Task: estimate the r²SCAN+rVV10 result for PtSi₂O₄ (P2₁/c) (uniaxial [100] strain of -3%).
Answer: a 4.532 angstrom, b lattice parameter 5.709 angstrom, lattice constant c 6.212 angstrom, theoretical density 7.208 g/cm3, mean nearest-neighbour distance 1.775 angstrom and distance from oxygen to the closest atom in its first coordination shell 1.728 angstrom

Q: What does DFT-PBEsol give for Cr₃Rh₁₃ (Amm2) (external pressure of 16 GPa) (remark: doubtful)?
A: The net magnetic moment μ is 0.03 μ_B/atom.

Q: What does DFT-r2SCAN give for Hf2S3 (C2/m)?
A: The electronic DOS in a window of about ±0.2 eV centered on the Fermi energy is 0.404 states/eV per atom.

Q: What does HSE06+D3(BJ) give for C₆H₆N₂OS₂ (P2₁) (external pressure of 2 GPa)?
A: The calculated energy band gap is 2.59 eV.

Q: What does MACE-MPA-0 (machine-learned potential) give for IrIn₂ (Fm3̄m) (lattice fixed to that of IrPb₂)?
A: The modulus of rigidity (Hill average) is 15.10 GPa, the polycrystalline Young's modulus (Hill) is 39.94 GPa, the c11 is 58.22 GPa, the c12 is 27.13 GPa, the c44 is 14.81 GPa and the Poisson's ratio from the Hill-averaged bulk and shear moduli is 0.323.

Q: What does B3PW91 give for Pb4H6Cl10Si4 (P-1) (-3.6% uniaxial strain along [100])?
A: The calculated direct gap Eg,dir is 3.352 eV.

Task: estimate the DFT (LDA) result for Al₂PN (Amm2) (remark: doubtful: it relaxed to a cell whose proportions differ from the given one's by over 8%).
Answer: electronic DOS in a window of about ±0.2 eV centered on the Fermi energy 0.037 states/eV per atom

Task: estimate the PET-OMat-S (machine-learned potential) result for Ru4PtCu3Al8 (Amm2).
Answer: incompressibility 160 GPa